Within r2SCAN+rVV10, a surface Zn atom (bonded to 3 O, and to Cl of the adsorbate; 1.2 Å below the adsorbate-free surface's top heavy atom) beside intact adsorbed SiCl4 on pristine am-InGaZnO<sub>4</sub> surface (at a coverage of 0.86/nm²) (remark: one small patch, and a learned potential made the glass; at best metastable, as a reacted form is lower) is found to have a min. Zn-O bond distance of 1.83 Å, a longest Zn–O bond of 2.05 Å and a distance from surface Zn to the bonded Cl atom of the adsorbate of 2.35 Å. Within r2SCAN+rVV10, a surface Zn atom (bonded to 3 O, and to Cl of the adsorbate; 1.3 Å below the adsorbate-free surface's top heavy atom) beside reacted SiCl4 (split into Cl3Si (on O) and Cl (on Zn)) on hydroxylated wz-ZnO(0001) (5.6 μ-OH nm⁻²) (at a coverage of 0.92/nm²) (remark: the slab has an unscreened polarization field; other products may be lower) is found to have a min. Zn-O bond distance of 1.96 Å, a longest Zn–O bond of 1.98 Å and a distance from surface Zn to the bonded Cl atom of the adsorbate of 2.27 Å.